DFT results

Crystal  Symmetry  Method  ΔH_mix relative to HfZrS4 (P2/m) and SnZrS4 (P2/m) [meV atom⁻¹]
HfSnZr2S8  P2/m  PET-MAD-S 1.6+D3(BJ) (machine-learned potential)  6.381
HfSn3Zr4S16  C2/m  rev-vdW-DF2  8.570